Computed values

At the r2SCAN+rVV10 level, LaNbO4 (P2/c) shows a shear modulus of 59 GPa and a modulus of elasticity of 156 GPa.